Calculated properties

Calculations on FrKNaBi [P3̄m1] (on the lattice of FrKNaSb) with N12-SX yield a calculated smallest direct gap of 0.177 eV.

With hybrid DFT (HSE06), we obtain for CsY₅S₈ [C2/m] (-1.2% biaxial strain in the (001) plane) a calculated smallest direct gap of 3.212 eV.